When KLiO (space group #216) is calculated with DFT (LDA) (remark: without LO-TO splitting), the highest Γ-point phonon frequency is 332 cm⁻¹.

We ran DFT-HSE06 on HfZrAl (space group #194) and found that its C33 is 201.7 GPa, its C44 is 71.72 GPa, its Hill-averaged Poisson ratio is 0.264, its speed of sound (longitudinal, polycrystalline) is 4.931 km/s, its shear sound speed (polycrystalline) is 2.793 km/s and its elastic-constant Debye temperature TD is 339.5 K.